With r2SCAN+rVV10, we obtain for KLi3Se2 (space group Pmn21) a ΔHf of -1.31 eV atom⁻¹.
Calculations on K4MgMoN4 (space group Pban) with DFT-PBEsol yield a ΔHf of -0.39 eV atom⁻¹.
With DFT-r2SCAN, we obtain for BeSeO4 (space group I-4) a ΔHf of -1.43 eV atom⁻¹. Experiment gives BeSeO4 (phase not stated) a formation enthalpy of -890.36 kJ/mol (298.15 K).
With DFT-r2SCAN, we obtain for ScAl3O6 (space group C222) a ΔHf of -3.22 eV atom⁻¹.
With DFT-r2SCAN, we obtain for Co2NiBe3 (space group P4/nmm) a ΔHf of -0.29 eV atom⁻¹.
Calculations on ZrBr2 (space group P-3m1) with DFT-PBE yield a ΔHf of -1.21 eV atom⁻¹. Measurements on ZrBr2 (phase not stated) find a formation enthalpy of -404.6 kJ/mol.
With r2SCAN+rVV10, we obtain for Li4Sr3Ge2Sb2 (space group Immm) a ΔHf of -0.83 eV atom⁻¹.
Calculations on LaRhP (space group P63/mmc) with DFT-r2SCAN yield a ΔHf of -1.38 eV atom⁻¹.
With DFT-r2SCAN, we obtain for KBN (space group P-6) a ΔHf of -0.87 eV atom⁻¹.
Calculations on Cu2ZnSiTe4 (space group Pmn21) with DFT-r2SCAN yield a ΔHf of -0.23 eV atom⁻¹.
With DFT-r2SCAN, we obtain for CaScPd2 (space group P4/mmm) a ΔHf of -0.81 eV atom⁻¹.
Calculations on InAl3Se4 (space group R3m) with r2SCAN+rVV10 yield a ΔHf of -0.76 eV atom⁻¹.
Calculations on TcIr3PtBe3 (space group I4/mmm) with DFT-r2SCAN yield a ΔHf of -0.58 eV atom⁻¹.
Calculations on YbGaSi (space group P-6m2) with DFT-r2SCAN yield a ΔHf of -0.62 eV atom⁻¹.
Calculations on PdAg3 (space group I4/mmm) with DFT-r2SCAN yield a ΔHf of -0.07 eV atom⁻¹.
Calculations on SrGeS2 (space group P21/c) with r2SCAN+rVV10 yield a ΔHf of -1.40 eV atom⁻¹.